Computed values

With r2SCAN, we obtain for DyNiGe2 in Immm (remark: 4f moments left out) a net magnetic moment of 0.00 μB per atom.

With r2SCAN, we obtain for Nb₂Ta₂P₃S in P-6m2 a net magnetic moment of 0.00 μB per atom.

Calculations on Os₄YGe₂ in P4₂/mnm with PBEsol yield a net magnetic moment of 0.00 μB per atom.

With r2SCAN, we obtain for CoTa₃B₅ in P-62c a net magnetic moment of 0.00 μB per atom.